First-principles data

According to HSE06 on r2SCAN geometries, an O atom (of a hydroxyl; neighbours Ga at 1.86 Å (which has 4 O), Zn at 1.93 Å (4 O); H at 0.994 Å; 0.99 Å from the defect) at interstitial H (charge -1; as a hydroxyl; nearest metals Ga at 2.4 Å, Zn at 2.6 Å, In at 2.8 Å, In at 2.9 Å and Ga at 3.2 Å) in non-crystalline In–Ga–Zn oxide with [In]:[Ga]:[Zn] = 1:4:1 (remark: such values missed their lab check; a learned potential made the glass; metals trap two of the electrons, and in HSE06 such forms are almost never as stable as charge +1) has a nuclear quadrupole coupling constant C_Q of ¹⁷O of 6.56 MHz and an electric-field-gradient (EFG) asymmetry η of 0.39. At the r2SCAN ΔSCF on r2SCAN+rVV10 geometries level, a C atom (bonded to H, 2 C and Ru; C-C 1.42 to 1.47 Å, C-Ru 2.17 Å) of intact adsorbed Ru(EtCp)2 on bare W(110) slab (coverage 0.88 × 10¹⁴ cm⁻²) (remark: not checked against measurements; partly dissociated, with a bond stretched by over 18%) shows a ΔEB(C 1s) after adding the work function Φ of the adsorbate-free surface, relative to C bound to H, 2 C and Ru in gaseous (EtCp)2Ru (1.43, 1.43 and 2.18 Å from its non-H neighbors) of -0.64 eV, an initial-state part of the C 1s shift (relative to C bonded to H, 2 C and Ru in gaseous Ru(EtCp)2, 1.43, 1.43 and 2.18 Å from its heavy neighbours, after adding the adsorbate-free surface's work function) of 1.54 eV and a final-state (screening) part of the C 1s shift (relative to C bonded to H, 2 C and Ru in gaseous Ru(EtCp)2, 1.43, 1.43 and 2.18 Å from its heavy neighbours, after adding the adsorbate-free surface's work function) of -2.18 eV. At the HSE06 level, an O vacancy near the o-Hf0.5Zr0.5O2(100)/a-SiO2 interface (o-Hf0.5Zr0.5O2, 1.8 Å from interface 1, 2×Hf + 1×Zr coordination) (remark: one site in one model; a metastable level; this method missed its lab check) shows a (+1/0) charge transition level above the VBM of orthorhombic Hf0.5Zr0.5O2 of 3.99 eV, a transition level below conduction band of orthorhombic Hf0.5Zr0.5O2 (+1/0) of 1.58 eV, a thermodynamic transition level ε(+1/0) relative to the valence band maximum of amorphous SiO2 of 4.58 eV, a (+1/0) charge transition level below the CBM of amorphous SiO2 of 2.90 eV, a (0/-1) charge transition level above the VBM of orthorhombic Hf0.5Zr0.5O2 of 5.26 eV and a transition level below conduction band of orthorhombic Hf0.5Zr0.5O2 (0/-1) of 0.31 eV. At the r2SCAN+rVV10 level, a rearranged form of hydroxylated hexagonal La2O3(0001), with OH, after replacing 2.5 OH per nm² by Cl (1.20 nm² cell) shows an initial mean Bader charge of surface La later bonded to 1 added Cl of 2.15 e, a mean QTAIM (Bader) atomic charge of surface La in the modified surface, 1 added Cl attached of 2.13 e, a dbb(La–O), mean over intact back bonds, before modification, surface La bonded to 1 added Cl of 2.530 Å and an average backbond length to O after the modification for surface La bound to 1 of the added Cl (intact backbonds only) of 2.505 Å. According to ωB97X-D3(BJ), the pre-reactive complex of the abstraction Zn(C2H5)2 + OH → Zn(CH3CH)(C2H5) + H2O in the gas phase (in the doublet electronic state) has an entropy change from the isolated reactants at 298 K and 1 bar of -119.1 J/(mol K), a Zn–O distance for the extra bond between the two reactants of 1.80 Å, a bond order (Mayer) of the additional Zn···O bonding interaction between the reactants of 0.94, a Σq_Hirshfeld (atoms of reactant 1) of 0.35 e and a Nα − Nβ on the first reactant fragment of 0.99. According to PBE0-D3(BJ)/SMD//B3LYP-D4, the process H2O2 + GeHF3 → H2O + GeF3(OH) in the aqueous phase (purely implicit solvation in pure water, undissociated molecules at 1 M) (remark: checked against only a few measurements) has a G(products) − G(reactants) at 25 °C of -346.3 kJ mol⁻¹. At the ωB97M-V/C-PCM//B3LYP-D4 level, the aqueous cleavage of the Si-O bond of Si(OH)3-OSi(OH)3 (a cluster model of SiO2) by HF with acetic acid (3 further explicit waters, etchant at 1 mol/L, its parts already together, an alternative to the lowest path found, associative path) (remark: this method missed its lab check) shows a Gibbs free energy barrier at 25 °C (largest rise from the reactants or any preceding minimum) of 58.4 kJ mol⁻¹. At the r2SCAN+rVV10 level, the reaction SiH4(g) + H* → SiH3* + H2(g) (exchange with a surface group; the molecule's Si atom gives one of its own H atoms to the leaving group, and takes the surface's) at a surface C atom at a step's edge on hydrogen-covered (0001) face of 4H-SiC with bilayer-high surface steps (slab model with a 2.62 nm² lateral cell) (remark: the saddle covers only a later part of the step) shows a TS distance between the Si and C atoms that become bonded of 2.34 Å, a TS distance between the Si and H atoms that become bonded of 1.52 Å, a d(H–H) at the TS (bond formed) of 0.74 Å, a TS bond length of the shorter of the two Si–H bonds that are cleaved of 3.09 Å, a transition-state interatomic distance of the Si–H bond broken in the reaction, larger of two values of 3.22 Å and a TS bond length of the C–H bond that is cleaved of 1.57 Å. At the DD-RSH-CAM level, the F_i defect in orthorhombic Ta3N5 [Cmcm] (remark: a lower state may be missing; this method missed its lab check) shows a lowest stable charge state q of -1 e. At the unimolecular rate theory on r2SCAN-D4//PBE0-D3(BJ) level, gaseous SiCl3N(C(CH3)(NCH3))(CH3) (10 Pa partial pressure, N2 buffer gas at 100 Pa) (remark: the same calculation in ωB97M-V missed its lab check on main-group rates; faster routes may be missing) shows a common logarithm of the total one-step unimolecular decomposition rate constant, in s⁻¹, at 100 °C of -20.4, a common logarithm of the total one-step unimolecular decomposition rate constant, in s⁻¹, at 200 °C of -13.4, a common logarithm of the total one-step unimolecular decomposition rate constant, in s⁻¹, at 300 °C of -8.8, a common logarithm of the total one-step unimolecular decomposition rate constant, in s⁻¹, at 400 °C of -5.0 and a temperature at which the overall one-step unimolecular dissociation rate reaches 0.01 s⁻¹ of 495 °C. At the rev-vdW-DF2 level, the reaction SiCH3* → CH3* + Si* on Co/Si-terminated CoSi(100) precovered with 7.7 O per nm² (slab area 1.17 × 10⁻¹⁴ cm² per cell) (remark: this method missed its lab check on clean surfaces' barriers; the surface itself rearranges; the layer rearranges into a lower form than its reference; the layer has a lower arrangement that the search missed; counts from the reactant's rearranged layer) shows an activation barrier relative to the adsorbed reactant of 1.43 eV and an Ea,rev (from separately adsorbed products) of 1.21 eV. According to HSE06-D3//r2SCAN+rVV10, CO2 adsorbed on amorphous SiO2 with 4.1 Si-CH3 per nm² (coverage 0.69 per nm², intact) (remark: not checked against measurements; one small patch, and a learned potential made the glass; at best metastable, as a reacted form is lower in r2SCAN+rVV10) has an electronic adsorption energy ΔE_ads, exothermic negative of -0.33 eV. According to scalar-relativistic r2SCAN, an isolated system of one neutral beryllium atom and one neutral tellurium atom (interaction energy as a fraction of the bare internuclear repulsion, lowest state identified) (remark: not checked against measurements) has a screening function at an interatomic distance of 1.5 Å of 0.00183, a screening function at an interatomic distance of 1.6 Å of 0.000600, a screening function at an interatomic distance of 1.8 Å of -0.000957 and a screening function at an interatomic distance of 2 Å of -0.00162. At the HSE06 level, interstitial H near the Al2O3/Al0.25Ga0.75N(0001) interface (1.2 Å into amorphous Al2O3 from interface 1, Ga face (0001) of Al0.25Ga0.75N against Al2O3, bonded to 1 O at charge +1 and to 1 Al at charge -1) (remark: one site in one model; one charge is only metastable; the H stays a proton, with its electrons on the stack's own atoms; this method missed its lab check; includes rebonding) shows a trap energy ET − Ev in Al0.25Ga0.75N band-edge reference, vertical transition 0 → +1 of 2.63 eV, a Franck-Condon relaxation energy in charge state +1 after the vertical transition from 0 of 1.26 eV and a ΔQ between the relaxed geometries of charge states +1 and 0 of 3.6 amu^½ Å. At the RPBE//rev-vdW-DF2 level, surface-bound MoO2Br on (10-11)-oriented hexagonal MoSi2 with silicon termination (remark: the same calculation in rev-vdW-DF2 missed its lab check) shows an adsorbate binding energy (negative = attractive) of -3.26 eV and a formation energy w.r.t. Mo(s) + HBr(g) + H2O(g) + H2(g) of -2.03 eV. According to r2SCAN+rVV10, an O atom (bonded to Ru; one of 2 alike) of intact adsorbed RuO4 on fully H-covered Si(111) (one terminal H per top Si) (coverage 0.87 × 10¹⁴ cm⁻²) (remark: at best metastable, as a reacted form is lower; a bond of the surface opens) has an oxygen–ruthenium bond length of 1.67 Å and a perpendicular height above the outermost heavy atom of the adsorbate-free substrate of 3.9 Å.